Crystal; Case; Functional; Remark; Result
m-phase Hf₀.₅Zr₀.₅O₂ (P21/c) containing lanthanum at 12.5% and niobium at 12.5% of all cations; fully relaxed, single Hf₁₂Zr₁₂La₄Nb₄O₆₄ SQS; PBEsol; not checked against measurements; relative energy with respect to the ferroelectric Pca2_1 phase -10.8 meV per formula unit
Sr₄Hf₃O₁₀ member of the Ruddlesden-Popper homologous series; stress-free, space group P21/c, the ideal Ruddlesden-Popper cell's axes a ≤ b, single domain at 0 K and fixed strain; LDA; the Ruddlesden-Popper cell can't hold tilts that may lower it; "static κ along the a axis 27.0; ε_b(0) 27.0; zero-frequency relative permittivity for E ∥ c 19.2"
elementary step PF₂* + * → PF* + F* on Mo(110); -; harmonic transition-state theory on r²SCAN+rVV10//rev-vdW-DF2; the same calculation in rev-vdW-DF2 missed its lab check on barriers; "log10 of the rate constant of the forward reaction in s⁻¹ at 200 °C 12.1; log10 of the rate constant of the forward reaction in s⁻¹ at 300 °C 12.1; log10 of the rate constant of the forward reaction in s⁻¹ at 400 °C 12.2; log10 of the reverse rate constant in s⁻¹ at 300 °C, per site at unit coverages -0.4"
gas-phase dissociation Si(OH)2(OMe) → Si(OH)(OMe) + OH; -; r²SCAN-D4//ωB97X-D3(BJ); not checked against measurements; ΔE_diss(0 K) 3.57 eV
gas-phase reaction Si(CH3)3(OCH3) + cyclo[OSiH2OSiH2] → Si(CH3)3(OSiH2OSiH2OCH3); "second reactant: a molecular model of a siloxane ring of two Si; surface modeled: silica"; ωB97M-V//ωB97X-D3(BJ); -; "κ_Eckart (highest TS, 100 °C) 1; κ_Eckart (highest TS, 200 °C) 1; κ_Eckart (highest TS, 300 °C) 1; κ_Eckart (highest TS, 400 °C) 1"
BH₂(NCO) → BH₂ + NCO (gas phase); -; ωB97M-V//ωB97X-D3(BJ); not checked against measurements; ΔE_diss(0 K) 5.94 eV
α-Al₂O₃; substitutional W on the Al site, most stable geometry for each charge state; r2SCAN; "the supercell may bias an open shell's anisotropy; not checked against measurements"; "algebraically smallest eigenvalue of P_ij, the elastic dipole tensor, in the +2 charge state with E_F at the valence-band edge (positive if the crystal expands) 7.5 eV; intermediate principal value of the elastic dipole tensor (positive = expansive) for charge state +2, Fermi level at the VBM 11.6 eV; P_1 in the +2 charge state for E_F = E_v (elastic dipole principal values ordered P_1 ≥ P_2 ≥ P_3, positive for dilatation of the crystal) 26.0 eV"
amorphous In-Ga-Zn oxide (In:Ga:Zn = 3:1:2); "In atom (bonded to 5 O; 3.74 Å from the defect) at an O vacancy (charge +2; the missing O was bonded to 1 In, 1 Ga and 2 Zn; nearest metals Zn at 2.3 Å, In at 2.7 Å, Zn at 2.7 Å, Ga at 2.9 Å and Ga at 3.3 Å)"; r2SCAN; "not checked against measurements; a learned potential made the glass; without the cell's charged background, about 0.2 eV higher per unit of positive charge; with the core hole its sign may differ"; "initial-state chemical shift of the In 1s binding energy from its mean in the defect-free film -0.08 eV; In 1s binding energy shift in the initial-state approximation, relative to the same atom without the defect -0.38 eV"